Relaxed structures from a DFT study of an O vacancy near the interface of nitrided SiO2 on the polar faces of 4H-SiC

They can include metastable forms and reference structures, such as a clean host or a free molecule. Learned potentials proposed many of the starting structures, and made any amorphous part.

A reaction's end (C83H4N13O61Si122, charge +1), relaxed in r2SCAN:
283
Lattice="11.0972 0 0 -0.4268 11.089 0 -0.4669 -0.38 26.8402" pbc="T T T"
C 7.984 0.719 0.524
C 6.266 6.497 0.544
C 2.021 2.054 0.717
C 3.27 7.303 0.695
C 0.226 7.958 0.691
C 10.142 2.954 0.755
C 1.192 5.064 0.849
N 8.354 8.788 0.833
N 4.997 1.364 0.913
N 7.098 3.611 0.928
N 4.173 4.271 0.922
N 5.399 9.552 0.852
N 2.438 10.249 0.934
N 10.534 10.974 0.873
N 9.233 5.823 0.951
Si 7.097 10.015 1.229
Si 9.727 1.145 1.285
Si 6.683 1.898 1.337
Si 7.998 7.066 1.27
Si 5.021 7.838 1.263
Si 10.033 9.289 1.265
Si 1.558 0.316 1.353
Si 3.727 2.497 1.399
Si 0.756 3.333 1.422
Si 8.794 4.134 1.401
Si 5.912 4.819 1.397
Si 1.979 8.566 1.352
Si 4.132 10.735 1.354
Si 2.857 5.589 1.463
Si -0.186 6.263 1.451
C 1.566 0.38 3.238
C 9.678 1.143 3.189
C 6.702 1.865 3.221
C 5.834 4.84 3.245
C 7.943 7.053 3.185
C 4.98 7.778 3.175
C 1.985 8.502 3.234
C 10.11 9.241 3.179
C 7.121 10.036 3.157
C 4.133 10.736 3.236
C 3.706 2.603 3.252
C 0.735 3.338 3.281
C 8.822 4.091 3.266
C 2.87 5.564 3.292
C -0.138 6.288 3.296
Si 6.689 8.301 3.829
Si 8.828 10.493 3.826
Si 6.27 0.144 3.865
Si 3.275 0.863 3.89
Si 0.289 1.606 3.879
Si 8.402 2.358 3.874
Si 5.426 3.095 3.881
Si 2.434 3.829 3.915
Si 10.533 4.565 3.912
Si 7.548 5.339 3.885
Si 4.576 6.078 3.894
Si 1.566 6.798 3.91
Si 9.658 7.54 3.863
Si 3.702 9.01 3.863
Si 0.704 9.74 3.868
C 6.687 8.286 5.741
C 8.827 10.486 5.732
C 6.268 0.144 5.763
C 3.281 0.878 5.775
C 0.291 1.612 5.766
C 8.403 2.357 5.764
C 5.424 3.104 5.765
C 2.438 3.838 5.787
C 10.537 4.572 5.786
C 7.544 5.33 5.768
C 4.571 6.067 5.774
C 1.575 6.793 5.788
C 9.668 7.539 5.757
C 3.703 9.008 5.764
C 0.714 9.739 5.761
Si 1.57 0.374 6.394
Si 9.68 1.114 6.384
Si 6.7 1.865 6.404
Si 3.72 2.606 6.405
Si 0.723 3.339 6.404
Si 8.821 4.09 6.393
Si 5.844 4.831 6.41
Si 2.866 5.568 6.411
Si -0.146 6.309 6.399
Si 7.966 7.055 6.401
Si 4.988 7.79 6.408
Si 1.998 8.519 6.417
Si 10.103 9.26 6.396
Si 7.121 10.003 6.391
Si 4.135 10.734 6.407
C 1.577 0.371 8.271
C 9.681 1.11 8.261
C 6.697 1.869 8.292
C 3.726 2.61 8.28
C 0.728 3.344 8.28
C 8.817 4.096 8.265
C 5.84 4.828 8.297
C 2.871 5.569 8.286
C -0.144 6.316 8.274
C 7.972 7.05 8.294
C 4.986 7.783 8.298
C 1.998 8.517 8.312
C 10.109 9.264 8.29
C 7.118 10 8.285
C 4.132 10.733 8.301
Si -0.125 -0.1 8.928
Si 7.978 0.635 8.927
Si 4.99 1.372 8.937
Si 2.027 2.085 8.886
Si 10.084 2.845 8.861
Si 7.123 3.599 8.931
Si 4.137 4.334 8.946
Si 1.155 5.104 8.888
Si 9.258 5.812 8.927
Si 6.265 6.553 8.94
Si 0.283 8.028 8.947
Si 8.403 8.778 8.932
Si 5.413 9.501 8.942
Si 3.281 7.286 8.954
Si 2.423 10.242 8.953
C 2.039 2.076 10.746
C 10.08 2.845 10.71
C 1.16 5.116 10.75
C -0.115 -0.091 10.834
C 7.981 0.641 10.824
C 4.986 1.373 10.832
C 7.131 3.605 10.825
C 9.265 5.809 10.829
C 6.269 6.552 10.836
C 8.407 8.787 10.827
C 5.407 9.492 10.843
C 4.141 4.336 10.856
C 3.274 7.278 10.862
C 0.274 8.025 10.856
C 2.418 10.236 10.865
Si 0.726 3.343 11.155
Si 9.703 1.151 11.435
Si 6.693 1.88 11.445
Si 8.859 4.072 11.44
Si 7.984 7.056 11.441
Si 1.585 0.402 11.507
Si 3.699 2.607 11.469
Si 5.86 4.83 11.484
Si 2.84 5.549 11.499
Si -0.127 6.285 11.494
Si 4.98 7.759 11.498
Si 1.978 8.502 11.495
Si 10.112 9.287 11.478
Si 7.113 10.008 11.457
Si 4.134 10.734 11.47
C 0.731 3.337 12.88
C 9.721 1.179 13.332
C 6.679 1.893 13.316
C 7.994 7.068 13.307
C 7.105 10.019 13.344
C 3.685 2.619 13.381
C 8.897 4.059 13.36
C 5.902 4.841 13.401
C 2.824 5.512 13.445
C 4.964 7.732 13.421
C 1.962 8.492 13.382
C 10.108 9.319 13.388
C 4.132 10.721 13.363
C 1.59 0.425 13.502
C -0.133 6.262 13.453
Si 0.353 1.846 13.904
Si 8.403 2.367 13.93
Si 2.208 3.743 13.901
Si -0.378 4.39 13.909
Si 7.661 5.341 13.935
Si 3.679 8.991 13.942
Si 8.802 10.561 13.946
Si 6.251 0.171 13.961
Si 3.333 0.898 14.027
Si 5.419 3.138 14.005
Si 9.671 7.594 13.973
Si 6.695 8.274 13.978
Si 4.555 5.973 14.076
Si 1.562 6.738 14.105
Si 0.712 9.752 14.082
C 0.727 3.304 15.202
H 6.707 8.269 15.459
O 8.394 2.198 15.57
O 7.956 5.467 15.551
O 3.482 8.951 15.567
O 8.559 10.742 15.583
N 6.302 0.424 15.709
O 3.646 0.984 15.655
O 4.583 5.7 15.723
N 9.499 7.79 15.689
N 5.378 3.12 15.77
N 0.729 9.439 15.832
N 1.628 6.805 15.891
Si 7.932 0.759 16.199
Si 5.063 1.484 16.325
H 0.709 3.278 16.291
Si 2.127 8.45 16.309
Si 8.999 6.324 16.448
O 10.372 5.45 16.71
Si -0.629 8.795 16.723
Si 5.04 4.513 16.762
Si 0.605 6.273 17.218
O 7.952 0.858 17.779
O 6.172 5.149 17.755
O 8.273 6.745 17.801
O 0.013 7.7 17.753
O 2.572 8.437 17.84
O 3.939 3.964 17.871
O 9.777 9.726 17.859
O 4.93 1.558 17.951
Si 6.928 6.32 18.575
O 1.116 5.672 18.665
O 5.996 7.642 18.708
Si 4.027 2.633 18.807
O 0.312 0.673 18.884
O 2.555 2.01 19.033
Si 7.641 0.376 19.276
O 6.059 10.32 19.321
Si 10.033 10.493 19.258
Si 2.478 8.861 19.379
O 2.103 10.433 19.415
Si 1.758 0.755 19.617
Si 5.556 8.818 19.732
O 9.023 -0.216 19.837
O 7.499 5.803 19.998
O 3.967 8.762 19.984
O 7.401 1.729 20.13
Si 0.718 6.378 20.11
O 1.439 7.855 20.133
O 4.626 2.895 20.293
O 10.187 6.213 20.368
O -0.357 9.821 20.599
O 9.005 3.833 20.89
Si 8.817 5.463 20.881
O 6.227 8.422 21.138
O 1.464 0.86 21.226
Si 7.976 2.656 21.338
O 1.377 5.662 21.427
Si 5.209 2.683 21.783
O 6.651 3.404 21.924
Si 0.261 10.659 21.866
O 5.467 1.117 22.139
O 7.748 10.199 22.248
O 8.421 5.898 22.399
O 8.65 1.705 22.469
Si 6.598 9.111 22.526
O 10.6 0.02 22.849
O 1.325 9.879 22.826
O 4.226 3.249 22.937
Si 9.027 0.229 23.024
Si 1.517 5.843 23.019
O 5.343 9.843 23.233
O 2.594 6.981 23.45
Si 5.321 0.273 23.509
O 7.069 7.947 23.495
O 2.073 4.482 23.674
O 0.111 6.179 23.738
Si 7.746 6.524 23.711
O 3.76 0.276 23.851
Si 3.384 3.735 24.203
Si 2.113 10.369 24.16
O 6.671 5.571 24.486
O 8.653 -0.012 24.602
O 6.176 0.907 24.755
O 8.887 6.83 24.792
Si 3.144 7.56 24.848
O 4.74 7.294 24.99
O 2.721 9.102 24.952
O 1.577 0.165 25.118
Si 10.285 6.124 25.061
O 0.031 2.246 25.19
O 2.756 2.585 25.177
O 4.351 4.653 25.186
O 8.326 2.384 25.3
O 9.981 4.538 25.384
Si 7.635 0.89 25.489
Si 5.431 5.894 25.466
Si 1.48 1.68 25.677
Si 9.777 2.965 25.769
O 2.539 6.716 26.118
O -0.125 7.15 26.141
H 0.785 4.693 26.6
H 3.717 3.94 26.732

A reaction's end (C83H4N13O61Si122, charge +1), relaxed in HSE06:
283
Lattice="11.0972 0 0 -0.4268 11.089 0 -0.4669 -0.38 26.8402" pbc="T T T"
C 7.993 0.71 0.56
C 2.034 2.058 0.732
C 3.311 7.296 0.74
C 0.228 7.951 0.709
C 10.136 2.946 0.815
C 6.331 6.566 0.795
N 5.013 1.384 0.942
C 1.221 5.063 0.885
N 8.382 8.795 0.903
N 5.413 9.566 0.894
N 10.553 10.976 0.917
N 7.103 3.625 0.969
N 4.2 4.296 0.975
N 9.254 5.834 1.014
N 2.46 10.251 0.962
Si 9.737 1.138 1.332
Si 10.057 9.295 1.319
Si 7.112 10.017 1.284
Si 1.584 0.323 1.393
Si 6.688 1.913 1.37
Si 3.768 2.595 1.385
Si 0.77 3.336 1.449
Si 5.851 4.797 1.426
Si 8.055 7.09 1.419
Si 5.035 7.87 1.357
Si 2.004 8.558 1.367
Si 4.146 10.765 1.394
Si 8.785 4.144 1.454
Si 2.95 5.519 1.458
Si -0.152 6.256 1.496
C 9.69 1.141 3.227
C 4.995 7.792 3.242
C 10.133 9.244 3.223
C 7.136 10.039 3.201
C 1.585 0.384 3.269
C 6.718 1.869 3.252
C 3.718 2.602 3.27
C 0.752 3.339 3.308
C 8.837 4.097 3.311
C 5.862 4.848 3.293
C 2.888 5.571 3.314
C -0.115 6.294 3.336
C 7.984 7.067 3.286
C 2.002 8.503 3.251
C 4.148 10.743 3.27
Si 6.283 0.152 3.895
Si 3.294 0.88 3.91
Si 0.305 1.611 3.903
Si 8.414 2.361 3.904
Si 5.433 3.105 3.904
Si 2.458 3.836 3.931
Si 10.553 4.566 3.94
Si 7.561 5.339 3.932
Si 4.589 6.073 3.926
Si 1.597 6.793 3.93
Si 9.694 7.546 3.921
Si 6.707 8.309 3.885
Si 3.713 9.02 3.896
Si 0.728 9.744 3.894
Si 8.845 10.494 3.862
C 6.281 0.146 5.789
C 3.295 0.882 5.796
C 0.305 1.613 5.787
C 8.417 2.358 5.79
C 5.438 3.105 5.789
C 2.452 3.841 5.806
C 10.553 4.575 5.811
C 7.561 5.332 5.807
C 4.585 6.07 5.804
C 1.592 6.797 5.81
C 9.691 7.544 5.801
C 6.701 8.291 5.783
C 3.714 9.013 5.791
C 0.731 9.742 5.783
C 8.841 10.486 5.761
Si 1.586 0.377 6.407
Si 9.694 1.116 6.401
Si 6.711 1.869 6.422
Si 3.734 2.609 6.418
Si 0.74 3.341 6.418
Si 8.836 4.091 6.413
Si 5.857 4.831 6.43
Si 2.881 5.569 6.426
Si -0.124 6.311 6.42
Si 7.983 7.057 6.428
Si 4.999 7.792 6.429
Si 2.011 8.52 6.436
Si 10.121 9.265 6.421
Si 7.134 10.007 6.416
Si 4.146 10.738 6.424
C 1.588 0.37 8.282
C 9.693 1.11 8.275
C 6.709 1.87 8.307
C 3.738 2.611 8.292
C 0.74 3.343 8.294
C 8.83 4.096 8.281
C 5.851 4.828 8.313
C 2.882 5.569 8.299
C -0.13 6.315 8.291
C 7.984 7.051 8.315
C 4.996 7.784 8.315
C 2.008 8.517 8.327
C 10.122 9.267 8.309
C 7.13 10.002 8.304
C 4.143 10.734 8.315
Si -0.114 -0.099 8.938
Si 7.989 0.636 8.936
Si 5.001 1.373 8.942
Si 2.039 2.084 8.889
Si 10.095 2.844 8.867
Si 7.134 3.599 8.938
Si 1.167 5.103 8.893
Si 9.271 5.811 8.936
Si 6.275 6.553 8.948
Si 8.415 8.779 8.943
Si 5.423 9.502 8.95
Si 4.148 4.333 8.952
Si 3.291 7.285 8.962
Si 0.294 8.028 8.956
Si 2.433 10.242 8.959
C 2.048 2.072 10.746
C 10.086 2.841 10.713
C -0.108 -0.092 10.839
C 7.99 0.639 10.829
C 4.994 1.372 10.833
C 7.14 3.603 10.829
C 1.167 5.114 10.751
C 9.273 5.806 10.834
C 6.277 6.55 10.84
C 8.416 8.785 10.832
C 5.415 9.489 10.846
C 4.149 4.334 10.856
C 3.281 7.276 10.865
C 0.28 8.023 10.861
C 2.424 10.234 10.866
Si 0.734 3.34 11.141
Si 9.71 1.149 11.435
Si 6.702 1.879 11.438
Si 8.867 4.069 11.437
Si 7.992 7.053 11.436
Si 1.59 0.4 11.502
Si 3.706 2.606 11.46
Si 5.867 4.827 11.478
Si 2.846 5.545 11.491
Si -0.12 6.281 11.489
Si 4.987 7.756 11.494
Si 1.985 8.5 11.487
Si 10.119 9.286 11.476
Si 7.121 10.005 11.451
Si 4.141 10.731 11.459
C 0.735 3.333 12.864
C 9.728 1.176 13.332
C 6.685 1.889 13.306
C 7.999 7.063 13.299
C 7.111 10.014 13.335
C 4.136 10.715 13.348
C 3.688 2.617 13.367
C 8.904 4.055 13.355
C 5.906 4.835 13.391
C 2.825 5.505 13.428
C -0.129 6.256 13.441
C 4.968 7.725 13.415
C 1.966 8.489 13.373
C 10.111 9.316 13.385
C 1.59 0.421 13.488
Si 6.255 0.164 13.935
Si 0.359 1.845 13.888
Si 8.407 2.362 13.92
Si 2.211 3.739 13.88
Si -0.372 4.385 13.892
Si 7.664 5.336 13.919
Si 3.683 8.986 13.926
Si 8.803 10.559 13.939
Si 3.333 0.892 13.995
Si 5.422 3.13 13.982
Si 9.676 7.586 13.955
Si 6.7 8.27 13.965
Si 4.553 5.965 14.053
Si 1.565 6.735 14.076
Si 0.715 9.748 14.065
C 0.735 3.303 15.177
H 6.715 8.27 15.446
O 7.95 5.46 15.535
O 3.638 0.971 15.619
O 8.388 2.193 15.56
O 3.482 8.945 15.55
O 8.552 10.741 15.575
N 6.301 0.412 15.679
N 5.375 3.103 15.745
O 4.558 5.677 15.696
N 9.501 7.778 15.672
N 0.729 9.43 15.814
N 1.627 6.8 15.858
Si 7.921 0.757 16.177
Si 5.056 1.463 16.272
H 0.719 3.273 16.265
Si 2.124 8.442 16.276
Si 8.988 6.319 16.425
Si 5.014 4.49 16.724
O 10.359 5.444 16.692
Si -0.622 8.777 16.696
Si 0.605 6.261 17.164
O 6.122 5.157 17.723
O 0.022 7.681 17.724
O 7.911 0.862 17.76
O 3.919 3.925 17.828
O 8.233 6.744 17.764
O 2.572 8.433 17.809
O 9.775 9.692 17.836
O 4.894 1.503 17.89
Si 6.881 6.329 18.522
O 1.145 5.656 18.6
Si 3.985 2.571 18.72
O 5.964 7.653 18.701
O 0.262 0.663 18.848
O 2.503 1.983 18.954
Si 7.61 0.366 19.249
Si 9.999 10.475 19.222
Si 2.452 8.855 19.341
O 6.022 10.319 19.31
O 2.054 10.419 19.383
Si 1.711 0.741 19.566
Si 5.519 8.824 19.723
O 8.984 -0.254 19.788
O 7.437 5.802 19.95
Si 0.677 6.378 20.007
O 3.931 8.764 19.974
O 7.376 1.702 20.131
O 1.417 7.838 20.086
O 4.617 2.759 20.193
O 10.14 6.185 20.151
O -0.394 9.826 20.575
Si 8.802 5.476 20.746
O 8.904 3.85 20.867
O 6.18 8.443 21.146
O 1.424 0.872 21.173
Si 7.894 2.664 21.33
O 1.203 5.669 21.384
Si 5.119 2.549 21.696
Si 0.209 10.689 21.828
O 6.519 3.347 21.898
O 5.432 1.027 22.158
O 8.567 6.05 22.248
O 7.677 10.301 22.206
O 8.599 1.773 22.487
Si 6.595 9.163 22.505
O 3.96 3.066 22.699
O 10.544 0.069 22.794
O 1.263 9.914 22.797
Si 8.98 0.291 23.018
Si 1.292 5.747 22.978
O 5.34 9.798 23.289
O 1.796 4.308 23.492
Si 7.813 6.572 23.534
O 2.413 6.814 23.475
O 7.199 8.027 23.451
Si 5.295 0.223 23.556
O -0.057 6.13 23.763
O 3.734 0.202 23.894
O 6.557 5.533 23.895
Si 3.105 3.533 23.959
Si 2.035 10.353 24.153
Si 5.131 5.772 24.455
O 8.62 0.001 24.585
O 4.627 7.249 24.617
O 4.166 4.581 24.707
O 6.151 0.873 24.782
O 8.708 6.594 24.844
Si 2.983 7.504 24.806
O 2.591 9.03 24.892
O 2.623 2.471 25.044
O 1.506 0.094 25.144
Si 10.185 6.048 25.138
O -0.054 2.146 25.227
O 8.283 2.363 25.355
Si 7.611 0.864 25.53
O 9.987 4.467 25.46
Si 1.403 1.609 25.712
Si 9.741 2.906 25.843
O 2.656 6.7 26.157
O -0.223 7.134 26.152
H 5.972 6.2 26.535
H 0.8 4.681 26.636

A reaction's end (C83H4N13O61Si122, charge +1), relaxed in HSE06:
283
Lattice="11.0972 0 0 -0.4268 11.089 0 -0.4669 -0.38 26.8402" pbc="T T T"
C 7.984 0.724 0.539
C 6.244 6.496 0.575
C 2.021 2.064 0.732
C 3.288 7.298 0.726
C 0.225 7.958 0.695
C 10.13 2.968 0.772
N 8.348 8.787 0.849
N 4.995 1.376 0.932
N 7.079 3.618 0.946
C 1.196 5.066 0.861
N 5.396 9.553 0.867
N 2.439 10.249 0.947
N 10.533 10.978 0.89
N 4.162 4.279 0.996
N 9.224 5.829 0.967
Si 9.728 1.15 1.302
Si 7.993 7.065 1.302
Si 5.015 7.847 1.314
Si 10.032 9.293 1.282
Si 7.094 10.018 1.253
Si 1.564 0.327 1.369
Si 6.67 1.907 1.352
Si 3.745 2.583 1.39
Si 0.756 3.34 1.435
Si 8.767 4.141 1.423
Si 5.815 4.778 1.407
Si 2.921 5.514 1.445
Si 1.983 8.561 1.363
Si 4.128 10.758 1.378
Si -0.181 6.258 1.464
C 9.676 1.147 3.201
C 6.7 1.867 3.235
C 7.938 7.056 3.204
C 4.983 7.78 3.204
C 1.986 8.501 3.241
C 10.109 9.242 3.189
C 7.119 10.039 3.172
C 1.566 0.381 3.251
C 3.701 2.593 3.27
C 0.734 3.341 3.293
C 8.817 4.096 3.283
C 5.841 4.845 3.27
C 2.864 5.571 3.3
C -0.141 6.292 3.306
C 4.132 10.736 3.253
Si 6.689 8.304 3.848
Si 8.828 10.497 3.834
Si 6.267 0.149 3.877
Si 3.275 0.871 3.9
Si 0.289 1.611 3.886
Si 8.397 2.361 3.883
Si 5.416 3.1 3.891
Si 2.44 3.833 3.92
Si 10.532 4.566 3.919
Si 7.539 5.338 3.899
Si 4.569 6.069 3.905
Si 1.571 6.792 3.913
Si 9.657 7.54 3.872
Si 3.699 9.013 3.875
Si 0.705 9.742 3.873
C 8.825 10.488 5.737
C 6.265 0.145 5.772
C 3.279 0.877 5.786
C 0.289 1.613 5.772
C 8.401 2.359 5.771
C 5.422 3.104 5.776
C 2.435 3.84 5.795
C 10.535 4.575 5.792
C 7.543 5.334 5.78
C 4.568 6.069 5.785
C 1.571 6.796 5.794
C 9.665 7.542 5.763
C 6.686 8.289 5.753
C 3.7 9.009 5.772
C 0.712 9.74 5.765
Si 1.569 0.374 6.395
Si 9.678 1.117 6.385
Si 6.696 1.868 6.408
Si 3.718 2.607 6.407
Si 0.723 3.341 6.405
Si 8.819 4.093 6.395
Si 5.841 4.832 6.414
Si 2.863 5.57 6.412
Si -0.147 6.311 6.398
Si 7.964 7.056 6.407
Si 4.985 7.79 6.412
Si 1.994 8.519 6.419
Si 10.101 9.262 6.397
Si 7.119 10.005 6.396
Si 4.131 10.735 6.412
C 1.574 0.37 8.271
C 9.678 1.11 8.262
C 6.695 1.87 8.295
C 3.724 2.611 8.282
C 0.725 3.345 8.282
C 8.814 4.098 8.266
C 5.837 4.829 8.3
C 2.868 5.571 8.287
C -0.147 6.318 8.274
C 7.969 7.052 8.298
C 4.983 7.785 8.301
C 1.995 8.518 8.314
C 10.107 9.265 8.291
C 7.116 10.001 8.288
C 4.129 10.734 8.304
Si -0.127 -0.099 8.925
Si 7.975 0.637 8.924
Si 4.987 1.373 8.934
Si 2.025 2.085 8.88
Si 10.081 2.846 8.855
Si 7.12 3.6 8.928
Si 4.134 4.335 8.944
Si 1.152 5.106 8.882
Si 9.256 5.813 8.924
Si 6.262 6.554 8.938
Si 0.28 8.029 8.944
Si 8.401 8.779 8.93
Si 5.41 9.502 8.94
Si 3.278 7.287 8.952
Si 2.42 10.242 8.951
C 2.037 2.075 10.74
C 10.075 2.844 10.702
C 1.156 5.119 10.743
C -0.118 -0.09 10.83
C 7.977 0.642 10.819
C 4.983 1.374 10.828
C 7.128 3.606 10.821
C 9.262 5.81 10.825
C 6.266 6.553 10.833
C 8.405 8.788 10.823
C 5.404 9.492 10.84
C 4.138 4.337 10.852
C 3.27 7.278 10.858
C 0.27 8.025 10.852
C 2.414 10.236 10.862
Si 0.723 3.343 11.134
Si 9.7 1.152 11.424
Si 6.69 1.881 11.434
Si 8.856 4.073 11.429
Si 7.982 7.057 11.43
Si 7.109 10.009 11.446
Si 1.581 0.403 11.499
Si 3.695 2.608 11.459
Si 5.857 4.83 11.475
Si 2.836 5.549 11.491
Si -0.131 6.285 11.485
Si 4.977 7.759 11.49
Si 1.974 8.502 11.486
Si 10.109 9.288 11.468
Si 4.13 10.734 11.461
C 0.727 3.338 12.858
C 9.719 1.18 13.32
C 6.675 1.894 13.306
C 8.895 4.059 13.346
C 7.993 7.07 13.296
C 7.1 10.021 13.332
C 3.68 2.621 13.37
C 5.9 4.841 13.392
C 2.818 5.51 13.435
C -0.138 6.261 13.442
C 4.96 7.73 13.413
C 1.957 8.49 13.375
C 10.105 9.32 13.379
C 4.128 10.72 13.354
C 1.585 0.426 13.492
Si 6.247 0.172 13.944
Si 0.35 1.849 13.882
Si 8.4 2.367 13.912
Si 2.201 3.742 13.88
Si -0.381 4.389 13.887
Si 7.661 5.343 13.918
Si 3.674 8.989 13.93
Si 8.797 10.563 13.928
Si 3.329 0.899 14.012
Si 5.414 3.138 13.989
Si 9.669 7.595 13.959
Si 6.692 8.275 13.962
Si 4.55 5.97 14.061
Si 1.555 6.736 14.091
Si 0.708 9.752 14.068
C 0.721 3.305 15.171
H 6.708 8.274 15.442
O 7.962 5.47 15.533
O 3.646 0.985 15.638
O 8.391 2.198 15.552
O 3.473 8.945 15.555
O 8.554 10.742 15.565
N 6.3 0.428 15.693
O 4.572 5.691 15.709
N 9.501 7.791 15.678
N 5.37 3.119 15.755
N 0.725 9.437 15.819
N 1.618 6.802 15.879
Si 7.93 0.761 16.17
Si 5.059 1.486 16.303
H 0.702 3.277 16.259
Si 2.117 8.445 16.287
Si 8.999 6.325 16.428
Si 5.031 4.507 16.743
O 10.367 5.45 16.702
Si -0.627 8.794 16.711
Si 0.597 6.274 17.202
O 6.163 5.147 17.733
O 0.009 7.697 17.742
O 7.962 0.852 17.753
O 8.266 6.743 17.78
O 2.562 8.432 17.822
O 4.928 1.558 17.931
O 3.943 3.96 17.866
O 9.799 9.726 17.861
Si 6.929 6.306 18.55
O 1.1 5.669 18.656
O 6 7.627 18.713
Si 4.021 2.623 18.788
O 0.291 0.684 18.898
O 2.55 1.993 18.999
Si 7.636 0.369 19.238
O 6.049 10.318 19.282
Si 10.023 10.494 19.26
Si 2.466 8.853 19.356
O 2.078 10.419 19.401
Si 1.752 0.75 19.6
Si 5.548 8.822 19.699
O 8.998 -0.245 19.825
O 7.508 5.768 19.965
O 3.962 8.76 19.959
O 7.395 1.72 20.096
Si 0.713 6.37 20.1
O 1.431 7.847 20.119
O 4.597 2.87 20.288
O 10.184 6.18 20.384
O -0.369 9.849 20.617
O 8.99 3.808 20.929
Si 8.806 5.435 20.869
O 6.231 8.463 21.116
O 1.487 0.871 21.21
Si 7.947 2.622 21.328
O 1.381 5.669 21.424
Si 5.181 2.671 21.777
O 6.629 3.384 21.901
Si 0.27 10.693 21.866
O 5.463 1.108 22.137
O 7.903 10.04 22.328
O 8.573 1.622 22.443
O 8.361 5.915 22.369
Si 6.626 9.107 22.505
O 1.326 9.91 22.831
O 10.631 0.093 22.858
O 4.221 3.229 22.945
Si 1.525 5.824 23.014
Si 9.054 0.203 23.053
O 5.413 9.871 23.242
O 2.613 6.972 23.442
Si 5.344 0.297 23.523
O 6.844 7.843 23.505
O 2.096 4.481 23.666
Si 7.743 6.497 23.714
O 0.139 6.178 23.753
O 3.788 0.258 23.862
Si 3.389 3.719 24.227
Si 2.105 10.406 24.164
H 5.487 7.717 24.304
O 8.654 -0.011 24.619
O 6.727 5.569 24.584
O 8.925 6.914 24.697
O 6.197 0.919 24.76
Si 3.098 7.579 24.834
O 4.797 7.294 24.907
O 2.73 9.114 24.928
O 1.574 0.184 25.122
O 2.751 2.559 25.148
O 4.368 4.682 25.128
Si 10.287 6.147 25.061
O 0.036 2.292 25.211
O 8.343 2.388 25.3
O 9.934 4.575 25.379
Si 7.648 0.903 25.517
Si 5.464 5.78 25.563
Si 1.478 1.701 25.704
Si 9.777 2.992 25.795
O 2.692 6.731 26.13
O -0.124 7.158 26.148
H 0.782 4.68 26.612
